Calculations on monoclinic (P21/c) ZrO2 with N on 1.56% of the anion sites and Cl on 1.56% of the anion sites (stress-free, Zr32O62NCl cell) with r2SCAN+rVV10 yield an ECN(Cl) of 3.2 and an average length of bonds to Cl of 2.519 Å.